First-principles data

## water-solvated [VCl$_{2}$(H$_{2}$O)$_{4}$] complex, geometry: octahedral, multiplicity: 4
B3LYP-D4/C-PCM with no outer waters results
vanadium–chlorine bond length: 2.475 Å
V–OH₂ distance: 2.182 Å

## aqueous [VO2Cl(OH)]⁻, tetrahedral, singlet
B3LYP-D4/C-PCM with no outer waters results
vanadium–chlorine bond length: 2.257 Å
vanadium–oxo bond distance: 1.622 Å
V–OH distance: 1.808 Å

## water-solvated [VCl(OH)$_{2}$(H$_{2}$O)$_{3}$] complex, octahedral, spin multiplicity 3
B3LYP-D4/C-PCM with no outer waters results
vanadium–chlorine bond length: 2.420 Å
V–OH distance: 1.874 Å
shortest V–O(aqua) bond length: 2.155 Å
longest V–O(aqua) distance: 2.207 Å